Task: estimate the DFT (r2SCAN) result for a defect pair of Al at the B position and Al at the B position in hexagonal boron nitride (remark: Al_B–Al_B(0) has rearranged away from the named sites).
Answer: transition level above valence band (+1/0) -0.03 eV

Q: What does hybrid DFT (HSE06) give for a defect pair of S at the O position and S at the O position in monoclinic hafnium(IV) oxide (remark: a level of S_O–S_O may be missing)?
A: The transition level above valence band (+4/+2) is 1.52 eV, the transition level below conduction band (+4/+2) is 4.17 eV, the transition level above valence band (+2/0) is 2.46 eV, the transition level below conduction band (+2/0) is 3.23 eV, the transition level above valence band (0/-1) is 5.49 eV and the transition level below conduction band (0/-1) is 0.19 eV.

Task: estimate the DD-RSH-CAM result for La at the Sr position in BaSr2O3 in P-3m1 (remark: further charges may be stable).
Answer: transition level above valence band (+1/0) 5.57 eV and transition level below conduction band (+1/0) 0.01 eV

Task: estimate the r²SCAN with HSE06 band edges result for a Ni interstitial defect in ferroelectric orthorhombic zirconium(IV) oxide (remark: further charges may be stable).
Answer: transition level above valence band (+4/+3) 0.82 eV, transition level below conduction band (+4/+3) 4.67 eV, transition level above valence band (+3/+2) 1.25 eV, transition level below conduction band (+3/+2) 4.25 eV, transition level above valence band (+2/+1) 2.49 eV and transition level below conduction band (+2/+1) 3.00 eV